Computed values

Within r2SCAN+rVV10, C8H7IO2Ru (space group P-1) is found to have a ⟨V_Bader⟩(Ru) of 15.9 Å^3, a ⟨V_Bader⟩(H) of 6.4 Å^3, a ⟨V_Bader⟩(C) of 10.4 Å^3, a ⟨V_Bader⟩(O) of 19.8 Å^3 and a ⟨V_Bader⟩(I) of 49.4 Å^3.